DFT results

1. NaAgO2 (space group C2/c): SevenNet-l3i5 (machine-learned potential) lowest zone-centre optic mode frequency (negative when imaginary) 104.1 cm⁻¹
2. GeTiO4 (space group Cc), (100)-plane biaxial strain: -2%: PBEsol lowest zone-centre optic mode frequency (negative when imaginary) 21.12 cm⁻¹
3. B2 iron monosilicide, (110) in-plane biaxial strain of +2%, no out-of-plane cell relaxation: LDA lowest zone-centre optic mode frequency (negative when imaginary) 273.8 cm⁻¹
4. CdInGaSe2Te2 (space group C2): r²SCAN lowest zone-centre optic mode frequency (negative when imaginary) 49.32 cm⁻¹, ε∞ (isotropic average) 7.372, n_avg (long-wavelength limit, mean over directions) 2.715
5. SnGeSi (space group P3m1), +2% biaxial strain in the (0001) plane: GFN1-xTB (tight binding) lowest zone-centre optic mode frequency (negative when imaginary) 32.14 cm⁻¹
6. Ca2MoO5 (space group C2), under 6 GPa pressure: HSEsol lowest zone-centre optic mode frequency (negative when imaginary) 163.5 cm⁻¹
7. Sr4SbBiO (space group I4mm), in the Ba4SbBiO lattice: r²SCAN lowest zone-centre optic mode frequency (negative when imaginary) 42.40 cm⁻¹
8. ZrAuLi (space group I4mm): SevenNet-0 (machine-learned potential) (remark: doubtful: it relaxed to a cell whose proportions differ from the given one's by over 8%) lowest zone-centre optic mode frequency (negative when imaginary) 104.8 cm⁻¹
9. HgZnSSe (space group P3m1), (0001)-plane biaxial strain: +2%: PBEsol lowest zone-centre optic mode frequency (negative when imaginary) 33.54 cm⁻¹, directionally averaged lattice thermal conductivity κL at 300 K 1.354 W/m·K, basal-plane (⊥ c) lattice thermal conductivity at T = 300 K 1.484 W/m·K, lattice contribution to the c-axis thermal conductivity at 300 K 1.094 W/m·K, isotropic average of the lattice thermal conductivity tensor at 300 K in the absence of isotopic disorder 1.363 W/m·K
10. TiSiO4 (space group Cmmm): PET-OMAD-S (machine-learned potential) lowest zone-centre optic mode frequency (negative when imaginary) 142.4 cm⁻¹, directionally averaged lattice thermal conductivity κL at 300 K 25.93 W/m·K, isotropic average of the lattice thermal conductivity tensor at 300 K in the absence of isotopic disorder 26.17 W/m·K
11. Mg3AuGa3Ge2 (space group P-62m): PBEsol lowest zone-centre optic mode frequency (negative when imaginary) 60.41 cm⁻¹, phonon contribution to the basal-plane electrical resistivity at 300 K 25.06 μΩ·cm, phonon-limited resistivity along the c axis at 300 K 17.55 μΩ·cm, dimensionless electron–phonon coupling λel-ph 0.509, average distance an electron travels between collisions at 300 K 8.164 nm
12. Al4PAs2Sb (space group R3m), +3% uniaxial strain along [0001]: r²SCAN lowest zone-centre optic mode frequency (negative when imaginary) 54.25 cm⁻¹, directionally averaged lattice thermal conductivity κL at 300 K 34.29 W/m·K, basal-plane (⊥ c) lattice thermal conductivity at T = 300 K 41.39 W/m·K, isotropic average of the lattice thermal conductivity tensor at 300 K in the absence of isotopic disorder 34.66 W/m·K